DFT results

When Mo replacing Al (Mo<sub>Al</sub>) in AlN (charge -1, 4 unpaired electrons) is calculated with GGA-PBEsol (remark: rough, as an atom is too loosely held to be harmonic; rough, as its distortion may be an artifact of one k-point), the on-site force constant of Mo along the softest direction is 8.7 eV/Å², the middle eigenvalue of the on-site force-constant matrix of Mo is 11.8 eV/Å² and the on-site force constant of Mo along the stiffest direction is 18.3 eV/Å².